DFT results

At the RPBE//rev-vdW-DF2 level, SiH3Cl(ads) → SiH2Cl(ads) + H(ads) on NiSi(111) with mixed Ni/Si termination (remark: the saddle is mainly another motion than the bond's breaking) shows an apparent activation energy relative to the gas-phase reactant of 0.45 eV.
At the r²SCAN+rVV10//rev-vdW-DF2 level, AlFI2(ads) → AlFI(ads) + I(ads) on RhAl(110) with mixed Al/Rh termination (remark: the same calculation in rev-vdW-DF2 missed its lab check) shows an apparent activation energy relative to the gas-phase reactant of -3.23 eV.